First-principles data

formula, case, functional, remark, dissociation energy at 0 K [eV]
gas-phase dissociation GeH2Ph⁻ → GeH2⁻ + Ph, -, ωB97M-V//ωB97X-D3(BJ), not checked against measurements, 3.32
gas-phase dissociation ZnEt(OMe)⁺ → Zn(OMe)⁺ + C2H5, -, ωB97M-V//ωB97X-D3(BJ), not checked against measurements, 2.41
gas-phase dissociation AlMe(iBu)⁻ → Al(iBu) + CH3⁻, -, ωB97M-V//ωB97X-D3(BJ), not checked against measurements, 2.82
dissociation of gas-phase As(OH)⁻ into As and OH⁻, -, ωB97M-V//ωB97X-D3(BJ), not checked against measurements, 2.33
gas-phase release of a singly charged chlorine cation from SiCl3(OSiH3)⁺ to form SiCl2(OSiH3), -, ωB97M-V//ωB97X-D3(BJ), not checked against measurements, 7.22
the gas-phase dissociation InMe(OH)2⁻ → In(OH)2⁻ + CH3, -, ωB97M-V//ωB97X-D3(BJ), not checked against measurements, 1.05
"anion dissociation (SiHF2⁻ → SiHF + F⁻, gas phase)", -, ωB97M-V//ωB97X-D3(BJ), not checked against measurements, 3.52
dissociation of FeF⁻ into Fe and F⁻ in the gas phase, -, ωB97M-V//ωB97X-D3(BJ), not checked against measurements, 2.70
dissociation of C2H3⁺ into CH2⁺ and CH in the gas phase, parent molecule: vinyl radical, ωB97M-V//ωB97X-D3(BJ), not checked against measurements, 8.87
OAc⁻ loss from In(OAc)2⁻ to form In(OAc) in the gas phase, -, ωB97M-V//ωB97X-D3(BJ), not checked against measurements, 1.57
the gas-phase dissociation As(iPr)Cl2⁻ → As(iPr)Cl + Cl⁻, -, ωB97M-V//ωB97X-D3(BJ), not checked against measurements, 1.16
gas-phase dissociation NiPr⁺ (rearranged) → iPr + N⁺, parent molecule: isopropylnitrene, ωB97M-V//ωB97X-D3(BJ), not checked against measurements, 11.28
gas-phase dissociation O3⁺ (much stretched) → O2⁺ + O, parent molecule: ozone, ωB97M-V//ωB97X-D3(BJ), not checked against measurements; spin-contaminated; DFT may falsely share the charge between the ion's pieces, 0.73
the gas-phase dissociation TiCp(OMe)2⁺ → Ti(OMe)2 + Cp⁺, -, ωB97M-V//ωB97X-D3(BJ), not checked against measurements, 5.83
gas-phase dissociation MoOCl(NEtMe)⁺ → MoOCl⁺ + NEtMe, -, ωB97M-V//ωB97X-D3(BJ), not checked against measurements, 4.16
loss of a neutral Br atom from gaseous CBr⁻ to give C⁻, -, ωB97M-V//ωB97X-D3(BJ), not checked against measurements, 3.45
loss of F⁻ from the loosely bound CH2FCHF2⁻ complex to give CHF2CH2 in the gas phase, "parent molecule: 1,1,2-trifluoroethane", ωB97M-V//ωB97X-D3(BJ), not checked against measurements; the ion is at best metastable, 0.96
gas-phase dissociation Zn(OSiMe3)⁺ (rearranged) → Zn + OSiMe3⁺ (rearranged), -, ωB97M-V//ωB97X-D3(BJ), not checked against measurements, 1.88
removal of one neutral iodine atom from CoI2⁺ in vacuum to leave CoI⁺, -, ωB97M-V//ωB97X-D3(BJ), "not checked against measurements; includes a large, rough spin-orbit shift; a ground state's spin is unsure", 1.44
gas-phase dissociation SiMe2(nBu)⁻ → SiMe2⁻ + nBu, -, ωB97M-V//ωB97X-D3(BJ), not checked against measurements, 3.11
gas-phase release of a singly charged bromine cation from SiH2ClBr⁺ to form SiH2Cl, -, ωB97M-V//ωB97X-D3(BJ), not checked against measurements, 5.02
the gas-phase dissociation InF(NH2)⁺ → In(NH2)⁺ + F, -, ωB97M-V//ωB97X-D3(BJ), not checked against measurements, 3.30
gas-phase dissociation CH2=CMeCOOMe⁻ → CH3OCO + CH3CCH2⁻, parent molecule: methyl methacrylate, ωB97M-V//ωB97X-D3(BJ), not checked against measurements; the ion is at best metastable, 3.59
"anion dissociation (RhCl(CO)2⁻ → Rh(CO)2 + Cl⁻, gas phase)", -, ωB97M-V//ωB97X-D3(BJ), not checked against measurements, 2.26